Computed values

AM05 run on HfCo₃B in Pm3̄m finished: mean atomic volume = 11.0 A^3/atom
PET-OMat-S (machine-learned potential) run on AlNbO₄ in I4̄m2, +2% biaxial strain in the (001) plane finished: mean atomic volume = 12.1 A^3/atom